Computed values

kotulskite (PdTe) (space group P63/mmc), +2.4% biaxial strain in the (10-10) plane by HSE06 → computed band-gap energy 0.00 eV; vs lab value: unstrained PdTe (NiAs type, P63/mmc): band gap 0 eV (a metal, no gap)
NbMoS4 (space group Pm) by HISS+SOC → computed band-gap energy 0.00 eV